DFT results

* Y5Si (#12): DFT-PBEsol lowest optical phonon at the zone centre (negative if imaginary) 37.17 cm⁻¹
* La6Al2O (#225), ε_[110] = +1.5%, uniaxial: MACE-MPA-0 (machine-learned potential) volume 28.5 Å³/atom